| Crystal | Symmetry | System | Method | d_min(Pt–Pt) [Å] |
|---|---|---|---|---|
| Hf10Pd5Pt | No. 123 | intermediate pair configuration | r2SCAN | 4.627 |
| Ti7PtC5 | No. 8 | well-separated dopants | r2SCAN | 5.172 |
| Sc9Ni3PtAu5 | No. 8 | well-separated dopants | r2SCAN | 4.547 |
| Ir14PtAl3 | No. 6 | two solute atoms near each other | r2SCAN | 2.726 |